{"formula": "substitutional Se on the W site in freestanding 2H-WSe₂ monolayer", "xc": "HSE06", "remark": "not checked against measurements", "formation energy when neutral (from solid Se and bcc W) [eV]": 5.52, "formation energy when neutral (W-rich) [eV]": 6.49, "formation energy when neutral (Se-rich) [eV]": 3.57}
{"formula": "gas-phase dissociative ionization e⁻ + Cu(acac)(NCMe) → Cu(NCMe) + acac⁺ (rearranged) + 2 e⁻", "case": "NCMe: acetonitrile, acac: acetylacetonato", "xc": "B2GP-PLYP-D3(BJ)//ωB97X-D3(BJ)", "remark": "not checked against measurements", "thermochemical threshold energy at 0 K [eV]": 12.68}